formula & system & functional & shortest Mo–Mo distance between the molecule and the surface [Å] & nearest-neighbor distance from the molecule's O to surface Mo [Å] & precursor Mo height above the top non-hydrogen atom of the undisturbed layer [Å] & net QTAIM (Bader) charge of the adsorbed species [e] \\
\hline
clean (110) surface of molybdenum & MoO2Cl2 adsorbed on a full inhibitor layer of tris(dimethylamino)(methyl)silane (bound by SiMe(NMe2)3 → SiC5H15N2* + C2H6N*; 1.3 per nm²), less one molecule per cell,, surface cell area 1.54 nm² & r²SCAN+rVV10 & 2.37 & 1.99 & -1.7 & -2.24 \\